Calculated properties

| Compound | Space group | Method | Result |
|---|---|---|---|
| C8H5NO | P21/c | r²SCAN+rVV10 shifted to the HSE06 gap | refractive index at 589 nm for light polarized at 28° to a 1.52; real part of the refractive index for E ∥ b at 589 nm 1.98; refractive index n for 589 nm light polarised at 30° to the c axis 2.19 |
| K3Cu2VCl9 | P-3m1 | r²SCAN+U | formation energy -1.5 eV per atom |